Calculations on C13H23N3O3 (space group P1) with r2SCAN+rVV10 yield a mean atoms-in-molecules (AIM) basin volume for C of 7.6 Å3, a mean atoms-in-molecules (AIM) basin volume for H of 6.2 Å3, a mean atoms-in-molecules (AIM) basin volume for O of 17.2 Å3 and a mean atoms-in-molecules (AIM) basin volume for N of 13.1 Å3.
With r2SCAN, we obtain for orthorhombic intermetallic Ba2MgAgZn2 (space group No. 72) a mean atoms-in-molecules (AIM) basin volume for Ba of 34.6 Å3, a mean atoms-in-molecules (AIM) basin volume for Mg of 10.6 Å3, a mean atoms-in-molecules (AIM) basin volume for Ag of 26.6 Å3 and a mean atoms-in-molecules (AIM) basin volume for Zn of 36.8 Å3.
Calculations on orthorhombic intermetallic Ti2V3Al3 (space group No. 47) with r2SCAN yield a mean atoms-in-molecules (AIM) basin volume for Ti of 11.7 Å3, a mean atoms-in-molecules (AIM) basin volume for V of 15.0 Å3 and a mean atoms-in-molecules (AIM) basin volume for Al of 17.3 Å3.
With r2SCAN, we obtain for cubic intermetallic MnCuAuGa (space group No. 216) a mean atoms-in-molecules (AIM) basin volume for Mn of 11.2 Å3, a mean atoms-in-molecules (AIM) basin volume for Cu of 13.4 Å3, a mean atoms-in-molecules (AIM) basin volume for Au of 21.0 Å3 and a mean atoms-in-molecules (AIM) basin volume for Ga of 13.5 Å3.
With r2SCAN, we obtain for tetragonal intermetallic W4Mo3Cr (space group No. 123) a mean atoms-in-molecules (AIM) basin volume for W of 16.6 Å3, a mean atoms-in-molecules (AIM) basin volume for Mo of 14.8 Å3 and a mean atoms-in-molecules (AIM) basin volume for Cr of 11.2 Å3.
Calculations on tetragonal Li6NI3 (space group No. 87) with r2SCAN yield a mean atoms-in-molecules (AIM) basin volume for Li of 4.1 Å3, a mean atoms-in-molecules (AIM) basin volume for N of 31.8 Å3 and a mean atoms-in-molecules (AIM) basin volume for I of 53.0 Å3.
With r2SCAN, we obtain for Y2HfCo (space group Pnma) a mean atoms-in-molecules (AIM) basin volume for Y of 18.7 Å3, a mean atoms-in-molecules (AIM) basin volume for Hf of 29.3 Å3 and a mean atoms-in-molecules (AIM) basin volume for Co of 27.7 Å3.
With r2SCAN, we obtain for Pd3Pt2Bi2 (space group C2/m) a mean atoms-in-molecules (AIM) basin volume for Pd of 17.4 Å3, a mean atoms-in-molecules (AIM) basin volume for Pt of 19.9 Å3 and a mean atoms-in-molecules (AIM) basin volume for Bi of 20.4 Å3.
Calculations on tetragonal intermetallic Na4Ag (space group No. 88) with r2SCAN yield a mean atoms-in-molecules (AIM) basin volume for Na of 17.3 Å3 and a mean atoms-in-molecules (AIM) basin volume for Ag of 73.5 Å3.
Calculations on orthorhombic CuSr2Ge2Si (space group No. 69) with r2SCAN yield a mean atoms-in-molecules (AIM) basin volume for Sr of 19.7 Å3, a mean atoms-in-molecules (AIM) basin volume for Cu of 20.4 Å3, a mean atoms-in-molecules (AIM) basin volume for Ge of 27.6 Å3 and a mean atoms-in-molecules (AIM) basin volume for Si of 25.8 Å3.
With r2SCAN+rVV10, we obtain for C22H32N2O5 (space group P1) a mean atoms-in-molecules (AIM) basin volume for C of 8.7 Å3, a mean atoms-in-molecules (AIM) basin volume for H of 6.7 Å3, a mean atoms-in-molecules (AIM) basin volume for O of 15.8 Å3 and a mean atoms-in-molecules (AIM) basin volume for N of 13.3 Å3.
With r2SCAN+rVV10, we obtain for C6H6BrFeNO3S2 (space group P21/c) a mean atoms-in-molecules (AIM) basin volume for Br of 38.8 Å3.
Calculations on Y5NiZn4 (space group P4/mmm) with r2SCAN yield a mean atoms-in-molecules (AIM) basin volume for Y of 17.2 Å3, a mean atoms-in-molecules (AIM) basin volume for Ni of 25.1 Å3 and a mean atoms-in-molecules (AIM) basin volume for Zn of 27.0 Å3.
With r2SCAN+U, we obtain for monoclinic AlMnTeO6 (space group No. 15) a mean atoms-in-molecules (AIM) basin volume for Mn of 8.4 Å3, a mean atoms-in-molecules (AIM) basin volume for Al of 3.1 Å3, a mean atoms-in-molecules (AIM) basin volume for Te of 8.3 Å3 and a mean atoms-in-molecules (AIM) basin volume for O of 12.2 Å3.
Calculations on CsSb4F13 (space group I-4) with r2SCAN yield a mean atoms-in-molecules (AIM) basin volume for Cs of 35.3 Å3, a mean atoms-in-molecules (AIM) basin volume for Sb of 18.5 Å3 and a mean atoms-in-molecules (AIM) basin volume for F of 15.5 Å3.
Calculations on HfTa5Nb6 (space group Immm) with r2SCAN yield a mean atoms-in-molecules (AIM) basin volume for Hf of 16.1 Å3, a mean atoms-in-molecules (AIM) basin volume for Ta of 19.3 Å3 and a mean atoms-in-molecules (AIM) basin volume for Nb of 17.9 Å3.
With r2SCAN+rVV10, we obtain for tetragonal silver indium sulfide (AgIn5S8) (space group No. 111) a mean atoms-in-molecules (AIM) basin volume for Ag of 22.2 Å3, a mean atoms-in-molecules (AIM) basin volume for In of 18.9 Å3 and a mean atoms-in-molecules (AIM) basin volume for S of 29.4 Å3.
Calculations on tetragonal intermetallic Zr8Zn (space group No. 139) with r2SCAN yield a mean atoms-in-molecules (AIM) basin volume for Zr of 22.0 Å3 and a mean atoms-in-molecules (AIM) basin volume for Zn of 23.5 Å3.
Calculations on monoclinic potassium sodium mercury iodide (KNaHgI4) (space group No. 11) with r2SCAN+rVV10 yield a mean atoms-in-molecules (AIM) basin volume for K of 23.3 Å3, a mean atoms-in-molecules (AIM) basin volume for Na of 11.4 Å3, a mean atoms-in-molecules (AIM) basin volume for Hg of 26.7 Å3 and a mean atoms-in-molecules (AIM) basin volume for I of 53.4 Å3.
With r2SCAN, we obtain for tetragonal intermetallic Fe2MnGa (space group No. 139) a mean atoms-in-molecules (AIM) basin volume for Fe of 12.6 Å3, a mean atoms-in-molecules (AIM) basin volume for Mn of 11.7 Å3 and a mean atoms-in-molecules (AIM) basin volume for Ga of 14.1 Å3.
With r2SCAN, we obtain for orthorhombic intermetallic PtAg2Au5 (space group No. 55) a mean atoms-in-molecules (AIM) basin volume for Pt of 18.0 Å3, a mean atoms-in-molecules (AIM) basin volume for Ag of 14.8 Å3 and a mean atoms-in-molecules (AIM) basin volume for Au of 17.8 Å3.
With r2SCAN+rVV10, we obtain for rhombohedral sodium thallium lead bromide (NaTlPb2Br6) (space group No. 146) a mean atoms-in-molecules (AIM) basin volume for Na of 10.0 Å3, a mean atoms-in-molecules (AIM) basin volume for Tl of 33.3 Å3, a mean atoms-in-molecules (AIM) basin volume for Pb of 25.6 Å3 and a mean atoms-in-molecules (AIM) basin volume for Br of 41.9 Å3.
With r2SCAN+rVV10, we obtain for monoclinic actinium sulfide (AcS2) (space group No. 14) a mean atoms-in-molecules (AIM) basin volume for Ac of 23.2 Å3 and a mean atoms-in-molecules (AIM) basin volume for S of 26.3 Å3.
With r2SCAN, we obtain for monoclinic intermetallic Y5Rh2 (space group No. 15) a mean atoms-in-molecules (AIM) basin volume for Y of 21.5 Å3 and a mean atoms-in-molecules (AIM) basin volume for Rh of 39.0 Å3.
Calculations on monoclinic PoI2Br6 (space group No. 15) with r2SCAN+rVV10 yield a mean atoms-in-molecules (AIM) basin volume for Po of 22.0 Å3, a mean atoms-in-molecules (AIM) basin volume for I of 42.1 Å3 and a mean atoms-in-molecules (AIM) basin volume for Br of 38.5 Å3.
Calculations on cubic intermetallic TaMnRuSn (space group No. 216) with r2SCAN yield a mean atoms-in-molecules (AIM) basin volume for Ta of 13.8 Å3, a mean atoms-in-molecules (AIM) basin volume for Mn of 12.7 Å3, a mean atoms-in-molecules (AIM) basin volume for Ru of 18.0 Å3 and a mean atoms-in-molecules (AIM) basin volume for Sn of 16.1 Å3.
With r2SCAN, we obtain for tetragonal intermetallic Fe2PdAu (space group No. 123) a mean atoms-in-molecules (AIM) basin volume for Fe of 11.2 Å3, a mean atoms-in-molecules (AIM) basin volume for Pd of 16.1 Å3 and a mean atoms-in-molecules (AIM) basin volume for Au of 18.6 Å3.
With r2SCAN, we obtain for TiV5W6 (space group Immm) a mean atoms-in-molecules (AIM) basin volume for Ti of 9.4 Å3, a mean atoms-in-molecules (AIM) basin volume for V of 10.3 Å3 and a mean atoms-in-molecules (AIM) basin volume for W of 19.2 Å3.
With r2SCAN, we obtain for orthorhombic scandium antimonide (Sc5Sb2) (space group No. 63) a mean atoms-in-molecules (AIM) basin volume for Sc of 16.5 Å3 and a mean atoms-in-molecules (AIM) basin volume for Sb of 40.0 Å3.
With r2SCAN+rVV10, we obtain for triclinic C5H18B9N (space group No. 2) a mean atoms-in-molecules (AIM) basin volume for C of 10.8 Å3, a mean atoms-in-molecules (AIM) basin volume for H of 8.9 Å3, a mean atoms-in-molecules (AIM) basin volume for B of 5.8 Å3 and a mean atoms-in-molecules (AIM) basin volume for N of 12.1 Å3.
With r2SCAN, we obtain for orthorhombic calcium silver oxide (CaAgO2) (space group No. 67) a mean atoms-in-molecules (AIM) basin volume for Ag of 15.8 Å3, a mean atoms-in-molecules (AIM) basin volume for Ca of 11.4 Å3 and a mean atoms-in-molecules (AIM) basin volume for O of 13.0 Å3.
With r2SCAN, we obtain for Ta2FeRh (space group P4/mmm) a mean atoms-in-molecules (AIM) basin volume for Ta of 14.4 Å3, a mean atoms-in-molecules (AIM) basin volume for Fe of 13.5 Å3 and a mean atoms-in-molecules (AIM) basin volume for Rh of 18.1 Å3.